Calculated properties

formula, space group, method, remark, ΔE_mix vs. P21/m Y₂Si₂O₇ and P21/m Y₂Ge₂O₇ [meV per atom]
Y₂SiGeO₇, "P2₁/m, No. 11", LDA, doubtful: it includes the strain energy of another functional's geometry, -0.162